- H-Ge(111) surface with each top Ge atom singly terminated, etch step (*Ge)SiCl3 → *GeCl + SiCl2(g) (SiCl2 leaving), 1.25 nm² cell: r2SCAN+rVV10 d(Ge–Cl) of the new bond in the product 2.20 angstrom